[LDA] Li4OCl2 [No. 139]: lowest optical phonon at the zone centre (negative if imaginary) = 134.8 cm⁻¹, mean electronic relative permittivity = 3.199, long-wavelength refractive index (mean over directions) = 1.788, birefringence (extraordinary less ordinary index) = -0.005
[PET-OMat-S (machine-learned potential)] intermetallic AuAl [No. 187]: lowest optical phonon at the zone centre (negative if imaginary) = 169.3 cm⁻¹
[r2SCAN] FrRb2TaO4 [I-42m], +2% biaxial strain in the (001) plane: lowest optical phonon at the zone centre (negative if imaginary) = 22.55 cm⁻¹, mean electronic relative permittivity = 2.688, long-wavelength refractive index (mean over directions) = 1.639, birefringence (extraordinary less ordinary index) = 0.007
[r2SCAN] NiAs-type AlAs, +2.4% biaxial strain in the (0001) plane: lowest optical phonon at the zone centre (negative if imaginary) = 143.9 cm⁻¹
[r2SCAN] ordered Cs0.5Na0.5InBr2 [No. 10]: lowest optical phonon at the zone centre (negative if imaginary) = -34.97 cm⁻¹, mean electronic relative permittivity = 3.601, long-wavelength refractive index (mean over directions) = 1.898
[PET-OMat-S (machine-learned potential)] NiZn2Si [I-4m2]: lowest optical phonon at the zone centre (negative if imaginary) = 128.1 cm⁻¹
[PBEsol] MgZn3SSe3 [Cm]: lowest optical phonon at the zone centre (negative if imaginary) = 53.42 cm⁻¹
[MACE-MPA-0 (machine-learned potential)] Mo2RuAl [Immm]: lowest optical phonon at the zone centre (negative if imaginary) = 122.4 cm⁻¹